Simulation summary

crystal & case & functional & remark & result \\
\hline
β-Si$_{3}$N$_{4}$(0001) functionalized with NH$_{2}$ at 6.0/nm² and NH at 6.0/nm² & band of the antisymmetric C-H stretch of CH3 bonded to N (the lower in wavenumber of 2 such; one mode per cell) at the reacting site after the step N-H* + SiMe2(NMe2)2 → N-SiMe(NMe2)2* + CH4, A$_{cell}$ = 1.5 nm² & GGA-PBEsol & the product may have lower forms & mean length of the stretching bonds 1.111 Å \\
OH-terminated α-cristobalite SiO$_{2}$(101) with 4.9 single Si-OH groups per nm² & band of the antisymmetric N-H stretch of NH2 bonded to Mo (one mode per cell) at the reacting site after the step O-MoCl4* + NH3 → O-MoCl3(NH2)* + HCl (earlier: MoCl5 binds at O-H and loses Cl as HCl), A$_{cell}$ = 1.6 nm² & rev-vdW-DF2 & the product may have lower forms & mean length of the stretching bonds 1.027 Å \\
Si(001)-2×1 with adsorbed H on all spectator sites & band of the antisymmetric B-H stretch of BH2 bonded to two Si (one mode per cell) at the reacting site after the step B2H6(g) → BH3* + BH3(g) (at the two atoms of one dimer (bare Si and bare Si)), A$_{cell}$ = 2.4 nm² & GGA-PBEsol & the product may have lower forms & mean length of the stretching bonds 1.210 Å \\
ZnS(110) (B3 structure) with a partially dissociated H$_{2}$S layer (1:1 with surface Zn, one-third present as SH + H) & band of the S-H stretch of SH2 bonded to Zn (the 6th highest in wavenumber of 6 such; one mode per cell), A$_{cell}$ = 1.2 nm² & r²SCAN+rVV10 & - & mean length of the stretching bonds 1.389 Å; Cartesian force constant between the bond's two atoms (along the bond) 16.8 eV/Å² \\
clean Si0.25Ge0.75(001)-2×1 & band of the Si-H stretch of SiH bonded to two Cl and Si (one mode per cell) at the reacting site after the step SiH2Cl2(g) → SiHCl2* + H* (at the two atoms of one dimer (bare Si and bare Si)), A$_{cell}$ = 2.5 nm² & r²SCAN+rVV10 & the product may have lower forms & mean length of the stretching bonds 1.481 Å; Cartesian force constant between the bond's two atoms (along the bond) 17.1 eV/Å² \\
AlN(10-10), with one NH2 on each top Al and one H on each top N & band of the Al-N stretch of NH2 bonded to Al (mixed with the motion of the slab's own bonds; one mode per cell) at the reacting site after the step N-H* + Hf(NEtMe)4 → N-Hf(NEtMe)3* + HNEtMe, 0.9 nm² cell & GGA-PBEsol & the product may have lower forms & mean length of the stretching bonds 1.840 Å \\
hydroxylated m-HfO$_{2}$($\bar{1}$11) with 2.3 terminal and 2.3 bridging OH groups per nm² & band of the O-H stretch of hydrogen-bonded OH bonded to two Hf (the higher in wavenumber of 2 such; one mode per cell) at the reacting site after the step O-H* + HfI4 → O-HfI3* + HI, A$_{cell}$ = 1.3 nm² & GGA-PBEsol & the product may have lower forms & mean length of the stretching bonds 1.007 Å \\
H-covered 3C-SiC(001)-2×1 & band of the Si-H stretch of SiH bonded to two C and Si (2 modes per cell) at the reacting site before the step CH3(g) + H* → CH4(g) (at a surface Si atom), 1.5 nm² cell & GGA-PBEsol & - & mean length of the stretching bonds 1.500 Å \\
OH-terminated α-Al$_{2}$O$_{3}$(0001) with 15.3 bridging OH nm⁻² & band of the O-H stretch of hydrogen-bonded OH bonded to two Al (2 modes per cell) at the reacting site before the step O-H* + MoOCl4 → O-MoOCl3* + HCl, A$_{cell}$ = 1.4 nm² & GGA-PBEsol & - & mean length of the stretching bonds 0.989 Å \\
hydroxylated bixbyite-phase In$_{2}$O$_{3}$(111) with 3.4 × 10¹⁴ bridging OH per cm² & band of the symmetric Hf-Cl stretch of Cl bonded to Hf (one mode per cell) at the reacting site after the step O-H* + HfCl4 → O-HfCl3* + HCl, A$_{cell}$ = 1.8 nm² & rev-vdW-DF2 & the product may have lower forms & mean length of the stretching bonds 2.406 Å \\